Computed values

Q: What does PBE+U give for Ca4Ni9O17 (#5)?
A: The formation energy is -1.60 eV/atom.